DFT results

ordered Rb₀.₅K₃.₅MnO₃ in No. 12 by PBE+U -> lattice constant a 12.37 Å, lattice constant b 5.009 Å, lattice constant c 12.06 Å, β of the conventional cell 93.40 °
Zr₂MgN₃Br in No. 123, on the lattice of MgZr2N3I by DFT (PBEsol) -> mean distance to the nearest neighbour 2.317 Å, mean distance from the Br site to its 6 nearest neighbours 3.154 Å
ordered Sn₀.₅Si₁.₅GeC in No. 8, +1% uniaxial strain along [100] by DFT (PBE) -> volume 17.2 Å³/atom
PbCuNi₂ in No. 156 by DFT-LDA -> density of states within about 0.4 eV of the Fermi level 0.657 states/eV per atom